First-principles data

compound & space group & case & functional & remark & m$_{e}$* [m_e] \\
\hline
GaAl2N3 & P3m1 & +4.5% shear strain between [11-20] and [1-100] & PBE & - & 0.23 \\
Mo3WTe8 & Imm2 & - & rev-vdW-DF2 & doubtful & 0.48 \\
Au8O3S & P-42m & +1.6% biaxial strain in the (001) plane & LDA & - & 0.61 \\
tetragonal BiOI & No. 129 & - & LDA & - & 0.25 \\